Calculated properties

* TiMoCu2 (P4mm): r²SCAN ΔH_f 0.11 eV atom⁻¹
* InGa₃Al₂N₆ (Pm), ε_[010] = +2%, uniaxial: r²SCAN (remark: doubtful) orientationally averaged effective hole mass (harmonic average) 0.526 m_0
* Al₃As₂Sb (I-4m2): PBE+D4 (remark: doubtful) electron effective mass 0.14 m_0
* rubidium hydroxide (P2₁/m), biaxial ε_∥ = -0.75%, (010) plane: r²SCAN calculated band gap 3.97 eV